First-principles data

compound, space group, method, result
Cu2Mo(NH3)4(CN)8, Fdd2, r2SCAN+rVV10, distance between the nearest nitrogen and hydrogen atoms 1.02 Å; distance between the nearest carbon and nitrogen atoms 1.16 Å; distance between the nearest copper and nitrogen atoms 1.95 Å; distance between the nearest molybdenum and carbon atoms 2.12 Å
Y2NS, R-3m, r2SCAN, distance between the nearest yttrium and nitrogen atoms 2.47 Å; distance between the nearest yttrium and sulfur atoms 2.77 Å
intermetallic Fe₂Ni, "P3̄m1, No. 164", r2SCAN, PDOS(E_F) of iron 3d orbitals per eV per atom of Fe 0.84; PDOS(E_F) of nickel 3d orbitals per eV per atom of Ni 0.90
intermetallic Ca₂CoRh₂, "Immm, No. 71", r2SCAN, V_zz at the Ca nucleus -3.22 ×10²¹ V/m²; (V_xx − V_yy)/V_zz at the Ca site 0.48; unsigned quadrupole coupling constant (QCC) of Ca 3.18 MHz; highest zero-field quadrupole resonance frequency of the Ca nuclei 0.665 MHz; V_zz at the Co nucleus 4.99 ×10²¹ V/m²; (V_xx − V_yy)/V_zz at the Co site 0.53
Ca₂MnSbO₆, "P1̄, No. 2", r2SCAN+U, incompressibility 155 GPa
La₂Pd₈B (lanthanum palladium boride), "Amm2, No. 38", r2SCAN, avg. Bader vol. (La) 20.4 Å3; avg. Bader vol. (Pd) 18.3 Å3; avg. Bader vol. (B) 8.5 Å3
Tl₂CeSb₂Se₆, "C2/m, No. 12", r2SCAN+rVV10, formation enthalpy -0.76 eV atom⁻¹
LaPdGa3, I-4m2, r2SCAN, ⟨ε_2^inter⟩ (800–2500 nm) 29
La3Mg2RuO9, P21/c, r2SCAN, magnetic moment 0.00 μ_B/atom
C₆H₃KN₈O₉, "P1̄, No. 2", r2SCAN+rVV10, number of 2p electrons per nitrogen atom in filled states 2.5; N 2p-band center vs. VBM (occupied states) -5.54 eV; number of 1s electrons per hydrogen atom in filled states 0.4; H 1s-band center vs. VBM (occupied states) -6.60 eV
intermetallic Rh₂Cu₃Zn₃, "Pmmm, No. 47", r2SCAN, Cu–Cu nearest-neighbor distance 2.55 Å; distance between the nearest rhodium and zinc atoms 2.56 Å; distance between the nearest copper and zinc atoms 2.58 Å
CsBr3, Pnma, r2SCAN+rVV10, bandgap pressure coefficient α_P -39.1 meV/GPa; calculated V(dE_g/dV) 0.47 eV; calculated a_V (lowest direct gap) 0.26 eV; hydrostatic bulk modulus 12.0 GPa
Sc₄Ni₃Si (scandium nickel silicide), "Pmm2, No. 25", r2SCAN, σ_abs/V for a small spherical nanoparticle in water at λ = 400–700 nm 18 μm²/μm³; σ_abs/V for a small spherical nanoparticle in water at λ = 700–1350 nm 5.2 μm²/μm³
Sr2Al3Ge, Pmm2, r2SCAN, "unscreened free-carrier plasma energy ħω_p 2.99 eV; minimum principal-axis bare plasma energy ħω_p,min 2.82 eV; lowest plasmon energy ħω_pl 12.10 eV; solar absorptance α_s (opaque) 57 %; T_lum (film thickness 10 nm) 26 %; energy width ΔE of the hyperbolic window 0.00 eV"
KGdMnSe₃ (potassium gadolinium manganese selenide), "Cmcm, No. 63", r2SCAN+rVV10 shifted to the HSE06 gap, direct absorption onset at α = 1 μm⁻¹ 3.12 eV; calculated absorption onset energy minus bandgap 0.27 eV; direct absorption onset at α = 10 μm⁻¹ 3.31 eV; α_dir(589 nm) 0.00 per μm; theoretical maximum power conversion efficiency of a 0.5 μm thick solar cell from direct absorption 3.3 %
intermetallic La₆CoPt₂, "P2₁/c, No. 14", r2SCAN, number of 5d electrons per lanthanum atom in filled states 2.2; E_F-referenced center of mass of the occupied La 5d partial DOS -1.70 eV; number of 4f electrons per lanthanum atom in filled states 0.2; E_F-referenced center of mass of the occupied La 4f partial DOS -1.80 eV; number of 3d electrons per cobalt atom in filled states 7.9; E_F-referenced center of mass of the occupied Co 3d partial DOS -1.86 eV